* tetragonal Mo2CrSi (space group P4_2/mmc, No. 131): DFT-r2SCAN D(EF) 0.48 per eV per atom
* tetragonal NbVMoRu (space group P4mm, No. 99): DFT-r2SCAN D(EF) 0.40 per eV per atom
* MnNiSi (space group P21/m): DFT-r2SCAN D(EF) 0.25 per eV per atom
* monoclinic La4RhPSe2 (space group P2/m, No. 10): r²SCAN+rVV10 D(EF) 0.83 per eV per atom
* tetragonal Ba2AgAu3Al4 (space group P-4m2, No. 115): DFT-r2SCAN D(EF) 0.58 per eV per atom
* CaHfAu4 (space group P4/mmm): DFT-r2SCAN D(EF) 0.35 per eV per atom
* monoclinic Ti4Mo2Au3C3 (space group C2/c, No. 15): DFT-r2SCAN D(EF) 0.46 per eV per atom
* tetragonal V5Mo4Rh (space group P4/mmm, No. 123): DFT-r2SCAN D(EF) 0.68 per eV per atom